Simulation summary

At the r2SCAN+rVV10 level, ZnO (zinc monoxide) shows a ρ$_{calc}$ of 5.77 g/cc and an atomisation energy per atom of 3.93 eV atom⁻¹. In the lab, it shows a density of 5.61 g/cm³ (zincite) and a cohesive energy of 3.78 eV per atom (printed per chemical bond, four bonds per atom pair).
According to r2SCAN, GaSi$_2$ [Cmmm, #65] has a ρ$_{calc}$ of 3.57 g/cc, a formation energy ΔE$_{cp}$ relative to the most competing phases of 62 meV per atom, an atomisation energy per atom of 4.00 eV atom⁻¹ and a DOS at the Fermi level of 0.13 per eV per atom.
At the r2SCAN+rVV10 level, NbO(SeO$_3$)F [P1, #1] shows a ρ$_{calc}$ of 4.22 g/cc, a formation energy ΔE$_{cp}$ relative to the most competing phases of 15 meV per atom and an atomisation energy per atom of 5.19 eV atom⁻¹.
At the r2SCAN level, Re$_4$MnSi$_2$ [C2/c, #15] (non-spin-polarized) shows a ρ$_{calc}$ of 15.46 g/cc, an atomisation energy per atom of 6.17 eV atom⁻¹ and a DOS at the Fermi level of 0.706 per eV per atom.
At the r2SCAN+U level, Mg$_5$VO$_6$ [C2/m, #12] shows a ρ$_{calc}$ of 3.94 g/cc and a formation energy ΔE$_{cp}$ relative to the most competing phases of 0 meV per atom.
According to r2SCAN, InZrTaN₄ [R3m] has a ρ$_{calc}$ of 7.80 g/cc, an atomisation energy per atom of 6.02 eV atom⁻¹ and a DOS at the Fermi level of 0.10 per eV per atom.
At the r2SCAN level, LuFe$_4$B [P6/mmm, #191] shows a ρ$_{calc}$ of 8.89 g/cc, a formation energy ΔE$_{cp}$ relative to the most competing phases of 34 meV per atom, an atomisation energy per atom of 5.05 eV atom⁻¹ and a DOS at the Fermi level of 0.36 per eV per atom.
At the r2SCAN level, La$_3$Ag$_3$Al$_2$ [Pm, #6] shows a ρ$_{calc}$ of 6.52 g/cc, a formation energy ΔE$_{cp}$ relative to the most competing phases of 13 meV per atom, an atomisation energy per atom of 3.83 eV atom⁻¹ and a DOS at the Fermi level of 0.55 per eV per atom.
According to r2SCAN+rVV10, IrTeF$_7$ [P1, #1] has a ρ$_{calc}$ of 5.75 g/cc, a formation energy ΔE$_{cp}$ relative to the most competing phases of 34 meV per atom and an atomisation energy per atom of 3.74 eV atom⁻¹.
According to r2SCAN, MgTi$_2$CN$_2$ [P-3m1, #164] has a ρ$_{calc}$ of 4.47 g/cc, a formation energy ΔE$_{cp}$ relative to the most competing phases of 26 meV per atom, an atomisation energy per atom of 6.07 eV atom⁻¹ and a DOS at the Fermi level of 0.10 per eV per atom.
At the r2SCAN level, TiCrB4 [P6/mmm] shows a ρ$_{calc}$ of 4.85 g/cc, a formation energy ΔE$_{cp}$ relative to the most competing phases of 14 meV per atom, an atomisation energy per atom of 6.21 eV atom⁻¹ and a DOS at the Fermi level of 0.29 per eV per atom.
At the r2SCAN+rVV10 level, NiMnS$_2$ [Pmma, #51] shows a ρ$_{calc}$ of 4.83 g/cc, a formation energy ΔE$_{cp}$ relative to the most competing phases of 25 meV per atom and an atomisation energy per atom of 4.41 eV atom⁻¹.
According to r2SCAN, Nb5N4 [I4/m] has a ρ$_{calc}$ of 8.28 g/cc, a formation energy ΔE$_{cp}$ relative to the most competing phases of 115 meV per atom, an atomisation energy per atom of 6.83 eV atom⁻¹ and a DOS at the Fermi level of 0.47 per eV per atom.
At the r2SCAN+rVV10 level, YRu3P4 [P-1] shows a ρ$_{calc}$ of 6.93 g/cc, a formation energy ΔE$_{cp}$ relative to the most competing phases of 205 meV per atom, an atomisation energy per atom of 5.60 eV atom⁻¹ and a DOS at the Fermi level of 0.31 per eV per atom.
According to r2SCAN+rVV10, FeCoRhSbAs4 [P21/c] has a ρ$_{calc}$ of 8.04 g/cc, a formation energy ΔE$_{cp}$ relative to the most competing phases of 74 meV per atom, an atomisation energy per atom of 4.14 eV atom⁻¹ and a DOS at the Fermi level of 0.13 per eV per atom.
At the r2SCAN+rVV10 level, LuAg$_3$Br$_6$ [R-3m, #166] shows a ρ$_{calc}$ of 5.00 g/cc, a formation energy ΔE$_{cp}$ relative to the most competing phases of 129 meV per atom and an atomisation energy per atom of 3.26 eV atom⁻¹.